Simulation summary

Formula, Symmetry, Case, Method, Remark, Result
KNa2BO3, Pmmn, "Sr substituting for Na, 1 in 8", r²SCAN+D4, -, substitutional energy 0.88 eV
Ca3Ti5SbO12, #1, two widely spaced dopants, SG4, -, density of states N(E) averaged over approximately EF ± 0.4 eV 0.393 states/eV per atom
Ti5MnIr6, P2/m, "(001) surface, 6.6 Å film", DFT-r2SCAN, not the ground state, WF 4.62 eV
Y2NiZnO6, R-3, "(11-20) surface, 5.4 Å film", r²SCAN+rVV10, -, surface energy σ 1.49 J m⁻²
Ca5Pt2, C2/c, "(001) surface, 11.2 Å film", DFT-PBEsol, -, density of states N(E) averaged over approximately EF ± 0.2 eV 0.492 states/eV per atom
Y8Bi2Te3S3, #12, -, OFR2, -, density of states N(E) averaged over approximately EF ± 0.4 eV 0.420 states/eV per atom
RhGe4, #152, "Pb at the Ge position (Pb_Ge) (site 1 of 3), 1/24 substitution", BEEF-vdW, doubtful: it includes the strain energy of another functional's geometry, substitutional energy 0.78 eV
(11-20) BeHfSi surface, #194, 9.2 Å slab, DFT-PBEsol, -, surface energy σ 2.54 J m⁻²